Simulation summary

Formula & System & Theory & Remark & Quadrupole coupling C_Q of ¹⁷O [MHz] \\
\hline
low-density a-InGaZnO₄ (ρ = 5.53 g/cm³) & O atom (bonded to 1 Ga and 2 Zn at 1.77 to 1.94 Å), non-defective cell, melt-quench realization 2 & LAK on r2SCAN geometries & such values missed their lab check; a learned potential made the glass; the sign means little, as η is near 1 & -3.45 \\